DFT results

| crystal | symmetry | functional | density of states at the Fermi energy [per eV per atom] |
|---|---|---|---|
| BiPdSr | P6<sub>3</sub>/mmc | r2SCAN+rVV10 | 0.90 |
| SnTeY<sub>2</sub> | P4/mmm | r2SCAN+rVV10 | 0.24 |